DFT results

| compound | symmetry | case | theory | remark | result |
|---|---|---|---|---|---|
| HfTiS4 | C2/c | sheet, 2 layers | PBE+D3(BJ) | doubtful | electron effective mass 0.56 mₑ |
| VMoC₂(101̄0) surface | R3̄m | thickness t = 5.2 Å | vdW-DF-cx | - | work function φ 4.30 eV |